hexagonal CrBa3N3 in P63/m by r2SCAN + spin-orbit coupling (remark: The undoped crystal's own electrons and holes change the coefficient by 10 μV/K or more up to 10²⁰ per cm³ at 300 K, up to 10²¹ at 600 K and up to 10²¹ at 900 K, and the second set's often at heavier doping and lower temperature too. Those values, of which some even have their sign reversed, hang on the overlap, and on giving electrons and holes the same relaxation time. r2SCAN can close a real gap. HSE06 gives these bands no gap) -> intrinsic carrier conc. (T = 300 K) 1.4e+20 cm⁻³, intrinsic carrier conc. (T = 600 K) 2.2e+20 cm⁻³, intrinsic carrier conc. (T = 900 K) 3.1e+20 cm⁻³
orthorhombic In2IrSr in Cmcm by DFT (r2SCAN) -> √⟨u_a²⟩ of Sr at 298 K 0.109 Å, √⟨u_b²⟩ of Sr at 298 K 0.094 Å, Sr c-axis RMS displacement at 298 K 0.111 Å, √⟨u_a²⟩ of Ir at 298 K 0.090 Å, √⟨u_b²⟩ of Ir at 298 K 0.092 Å, Ir c-axis RMS displacement at 298 K 0.090 Å
triclinic Ag2BaGeTe3Se in P1 by r2SCAN+rVV10 (remark: without LO-TO splitting) -> maximum zone-center phonon frequency (no LO-TO splitting) 260 1/cm
tetragonal BeAg2GeSe4 in I-4 by DFT (r2SCAN) -> average phonon frequency of the Ag atoms 73 1/cm, average phonon frequency of the Be atoms 436 1/cm, average phonon frequency of the Ge atoms 196 1/cm, average phonon frequency of the Se atoms 151 1/cm
tetragonal Pd3NiS4 in P42/m, conduction-band electrons by HSE06 + spin-orbit coupling -> maximum power factor divided by relaxation time at 300 K 4.8 ×10¹⁰ W/(m K² s), maximum power factor divided by relaxation time at 600 K 14 ×10¹⁰ W/(m K² s), maximum power factor divided by relaxation time at 900 K 26 ×10¹⁰ W/(m K² s)
SrCu2Ge2 in I4/mmm by DFT (r2SCAN) -> Sr c-axis RMS displacement at 298 K 0.090 Å, rms thermal displacement of Sr atoms normal to the c axis at 298 K 0.080 Å, Cu c-axis RMS displacement at 298 K 0.091 Å, rms thermal displacement of Cu atoms normal to the c axis at 298 K 0.115 Å, Ge c-axis RMS displacement at 298 K 0.093 Å, rms thermal displacement of Ge atoms normal to the c axis at 298 K 0.089 Å
trigonal ordered Ge0.75Si0.25O2 in P3221 by DFT (r2SCAN) -> average phonon frequency of the Ge atoms 303 1/cm, average phonon frequency of the Si atoms 592 1/cm, average phonon frequency of the O atoms 507 1/cm
orthorhombic BeZnSe2 in Pmn21 by DFT (r2SCAN) -> low-frequency dielectric constant 9
monoclinic KSbB2O6 in Cc, hole-type charge carriers by HSE06 + spin-orbit coupling -> Seebeck coefficient at 600 K and a carrier concentration of 1e+18 cm⁻³ 772 μV/K, Seebeck coefficient at 600 K and a carrier concentration of 1e+19 cm⁻³ 573 μV/K, Seebeck coefficient at 600 K and a carrier concentration of 1e+20 cm⁻³ 375 μV/K, Seebeck coefficient at 600 K and a carrier concentration of 1e+21 cm⁻³ 177 μV/K
vacancy-ordered double perovskite cesium chloroplatinate by r2SCAN+rVV10 -> phonon free energy at 50 K 28 meV per atom, phonon free energy at 100 K 22 meV per atom, phonon free energy at 200 K -2 meV per atom, phonon free energy at 298 K -37 meV per atom, phonon free energy at 600 K -188 meV per atom, phonon free energy at 1000 K -446 meV per atom
hexagonal Bi2GaZr6 in P-62m by DFT (r2SCAN) -> resistivity temperature coefficient α at 300 K 0.36 % per K, specific electrical resistance at 77 K 9.2 μΩ·cm, 300 K resistivity of a 8 nm line along the most conductive of the three axes 45 μΩ·cm, current-weighted MFP at 300 K 8.6 nm, τ_Drude (300 K) 25 fs, κe (Wiedemann–Franz, 300 K) 13 W/(m K)
tetragonal InAgGeSe4 in I-4 by r2SCAN and r2SCAN+rVV10 (remark: signs depend on the cell's orientation) -> lattice contribution to the linear electro-optic coefficient r41 -1.13 pm/V, lattice contribution to the linear electro-optic coefficient r63 -0.67 pm/V, lattice contribution to the linear electro-optic coefficient r51 0.43 pm/V, lattice contribution to the linear electro-optic coefficient r13 0.08 pm/V